Computed values

Al10CuTa in R-3, -1% uniaxial strain along [0001] by PET-OMat-S (machine-learned potential) -> average volume per atom 16.1 Å³ per atom
KNi2Se2 in I4/mmm, -1% biaxial strain in the (001) plane by AM05 -> N(E) within ~0.2 eV of E_F 1.126 states/eV per atom, strain energy per atom 0.813 meV per atom, average in-plane stress (tensile positive) -0.667 GPa
BiFeSrCaO6 in F-43m, at 4 GPa by r2SCAN -> N(E) within ~0.2 eV of E_F 0.164 states/eV per atom, spin polarization near the Fermi level 29.65 %, largest on-site spin moment 3.004 μB
MnCoNi2 in R3m by PBEsol -> D_calc 8.705 g/cm^3, mean nearest-neighbour distance 2.384 Å, a 3.965 Å, c-axis length 19.44 Å, mean first-shell distance at the Mn site 2.531 Å
InSc2BN4 in P2/m by PBEsol (remark: doubtful: the gap is so narrow that the bands may be inverted) -> directionally averaged hole effective mass (harmonic mean) 0.628 m0
rutile-type zirconia by PET-MAD-S 1.6 (machine-learned potential) (remark: without LO-TO splitting) -> maximum zone-center phonon frequency (no LO-TO splitting) 775 1/cm; vs observed: ZrO2 (monoclinic, P21/c): highest zone-centre phonon = 757 cm⁻¹ (highest Raman-active mode, Raman spectroscopy)
Al2GaScO6 in R3 by PBE (remark: without LO-TO splitting) -> maximum zone-center phonon frequency (no LO-TO splitting) 675 1/cm
HfSi7C8 in P3m1 by B3LYP -> theoretical smallest valence-to-conduction band gap at the same k-point 2.668 eV